{"formula": "titanium disilicide", "sg": "Cmcm, no. 63", "case": "Cl bound to the Si vacancy, lowest-energy Si site, Cl coordinated by 4 Ti and 8 Si", "xc": "DFT (r2SCAN)", "shortest Cl-Ti distance [Å]": 2.58, "shortest Cl-Si distance [Å]": 2.67, "distance of Cl from the nearest ideal Si site (a vacated one) [Å]": 0.11}